Computed values

compound & symmetry & theory & result \\
\hline
tetragonal ZnPt2Hf & I4/mmm, #139 & r²SCAN & resistivity times mean free path along worst axis 84.8 ×10⁻¹⁶ Ω m² \\
monoclinic Pd4Ti2HfAs4 & Pm, #6 & r²SCAN & formation energy -0.8 eV/atom \\
trigonal CsVS2O8 & P-3, #147 & r2SCAN+U & mean Bader basin volume (Cs) 36.1 Å³; mean Bader basin volume (V) 8.0 Å³; mean Bader basin volume (S) 3.5 Å³; mean Bader basin volume (O) 15.6 Å³ \\
HfTiInC & P-3m1 & r²SCAN & reflectance (450 nm) 46 %; reflectance (550 nm) 52 %; reflectance (633 nm) 51 %; reflectance (650 nm) 51 % \\